DFT results

With PBE, we obtain for Co2Pd (Immm) a density of states within about 0.2 eV of the Fermi energy of 1.103 states/eV per atom, a mean Fermi velocity ⟨vF⟩ of 2.905 10⁵ m/s, an electron spin polarization in an energy window around EF of -75.64 % and a largest atomic spin magnetic moment of 1.799 μB.
Calculations on ordered Ag3P0.5As0.5 (P-6m2, No. 187) with PBE yield a density of states within about 0.2 eV of the Fermi energy of 0.217 states/eV per atom.
Calculations on Ga6Al2P7As (P3m1, No. 156) with r2SCAN yield a computed band gap of 1.6 eV.
With PBE, we obtain for Ta2MoC3 (I4/mmm, No. 139) an atomic volume of 11 Å^3/atom.
In the lab, AlSb (F-43m) shows a smallest direct gap of 2.22 eV (single crystal, 300 K, p-type, electroreflectance). Calculations on AlSb (F-43m) with PBE yield a computed lowest direct band-gap energy E_dir of 1.255 eV.
Calculations on IGZO (R3m, No. 160) ((0001) plane strained biaxially by -1%) with PBEsol yield a ΔE vs. the undeformed cell of 2.133 meV per atom and an average in-plane normal stress (+ tensile, − compressive) of -2.863 GPa.
With MACE-MPA-0 (machine-learned potential), we obtain for Sn2SO3 (R-3m, No. 166) a softest optical mode frequency at q = 0 (negative if unstable) of 50.09 cm⁻¹.
Calculations on TiNi2Zn (Pmmm, No. 47) with optB88-vdW yield a polycrystalline shear wave velocity of 2.763 km/s and a Debye temperature from elastic constants of 397.5 K.
In experiments on SnSe (Pnma), the formation enthalpy is -0.459 eV/atom. Calculations on tin monoselenide (F-43m, No. 216) with MACE-MPA-0 (machine-learned potential) (remark: doubtful: it includes the strain energy of another functional's geometry) yield a ΔEf of -0.2 eV per atom.
Calculations on LiScCoF6 (P42nm) with PBE+U yield a cell length a of 4.797 Å and a c-axis lattice parameter of 9.464 Å.
Calculations on ordered SnS1.5Se0.5 (Ima2, No. 46) ((001) plane strained biaxially by +2%) with GLLB-SC yield an electron band mass of 0.42 m0.
With PBEsol, we obtain for ordered Hf0.5Zr0.5O2 (Cmmm, No. 65) an atomic volume of 13 Å^3/atom.
With PBEsol, we obtain for Li2PbTiO4 (I-4m2, No. 119) (at 2 gigapascals) (remark: doubtful: the gap is so narrow that the bands may be inverted) an electron band mass of 0.78 m0.
With LDA, we obtain for zirconium disulfide (I41/amd, No. 141) an atomic volume of 22 Å^3/atom.
With PBE, we obtain for Rb3NbSe4 (I-42m, No. 121) (at 1.5 gigapascals) an atomic volume of 43 Å^3/atom.
With EAM (force field), we obtain for CoFe3 (P4/mmm) (+1.5% biaxial strain in the (001) plane) an atomic volume of 12 Å^3/atom.
With r2SCAN+rVV10, we obtain for Tl4AgInH8 (Cmmm) a density of states within about 0.4 eV of the Fermi energy of 0.199 states/eV per atom.
Calculations on Zn3SSe2 (I-4m2) (-1% uniaxial strain along [001]) with MACE-MPA-0 (machine-learned potential) yield a softest optical mode frequency at q = 0 (negative if unstable) of 65.15 cm⁻¹.
With PET-OMat-S (machine-learned potential), we obtain for Zn8SSe4Te3 (P3m1, No. 156) a VRH shear modulus G of 23.29 GPa, an E_VRH of 60.55 GPa, a second-order elastic constant C11 of 82.54 GPa, a second-order elastic constant C12 of 37.75 GPa, a second-order elastic constant C13 of 28.52 GPa and a second-order elastic constant C33 of 100.1 GPa.
Calculations on ZrSnS3Se (P3m1, No. 156) (at 4.5 gigapascals) with PBE0 yield a computed band gap of 1.6 eV.
With r2SCAN, we obtain for ordered Zr0.5Ti0.5O2 (C2/m, No. 12) ((010) plane strained biaxially by -0.75%) a softest optical mode frequency at q = 0 (negative if unstable) of 107.0 cm⁻¹.
With PBE+D3(BJ), we obtain for HfSnS4 (C2/m, No. 12) (-3.6% uniaxial deformation along [001], cell otherwise fixed) an average nearest-neighbor distance of 2.543 Å, a shortest center-to-vertex distance in the Hf coordination polyhedron of 2.534 Å and a distance from Hf to its farthest first-shell neighbor of 2.550 Å.
Calculations on WNb3Mo2C3 (P3m1, No. 156) with revTPSS yield a density of states within about 0.2 eV of the Fermi energy of 0.371 states/eV per atom.
With SCAN, we obtain for Hf2ZrVO8 (Cmmm) (-1.2% biaxial strain in the (001) plane) a computed band gap of 0.6 eV.